{"compound": "the gas-phase insertion NbF5 + SiHCl → Nb(SiHClF)F4", "method": "ωB97X-D3(BJ)", "separation in the product of the niobium and fluorine atoms whose bond was cleaved [Å]": 3.58, "Nb-F Mayer BO (cleaved bond, product)": 0.00, "length of the new niobium–silicon bond in the reaction product [Å]": 2.59, "Mayer bond order between the newly bonded Nb and Si atoms in the product": 0.94, "length of the new silicon–fluorine bond in the reaction product [Å]": 1.59, "Mayer bond order between the newly bonded Si and F atoms in the product": 1.14}
{"compound": "the transition state of the gas-phase protolysis NbF2I3 + HI → NbFI4 + HF", "system": "singlet path", "method": "ωB97X-D3(BJ)", "breaking Nb–F bond length [Å]": 2.06, "Mayer bond order of the breaking Nb–F bond": 0.54, "breaking H–I bond length [Å]": 1.79, "Mayer bond order of the breaking H–I bond": 0.62, "forming Nb–I bond length [Å]": 2.98, "Nb–I Mayer bond order (forming bond)": 0.63}
{"compound": "saddle point for the gas-phase NbHF4 + H2 → NbH2F3 + HF protonolysis reaction", "system": "on the singlet surface", "method": "ωB97X-D3(BJ)", "breaking Nb–F bond length [Å]": 2.18, "Mayer bond order of the breaking Nb–F bond": 0.41, "breaking H-H bond distance [Å]": 1.05, "breaking-bond H-H bond order (Mayer)": 0.33, "forming Nb–H bond length [Å]": 1.89, "Nb–H Mayer bond order (forming bond)": 0.63}